MgB2H2F6 [P-3, no. 147] | r²SCAN | heat of formation: -2.5 eV per atom
NdThP3Se [P2_1/m, no. 11] | r²SCAN | volumetric mass density: 6.51 g/cc